DFT results

r2SCAN predicts that the perfect screw dislocation in C (Fd-3m) (Burgers vector 1/2⟨110⟩, line along ⟨110⟩, lowest core structure found, dipole array with cores 10 Å apart) (remark: not checked against measurements) has a smallest C-C bond distance in the core region of 1.45 Å and a maximum C–C bond length at the dislocation core of 1.79 Å.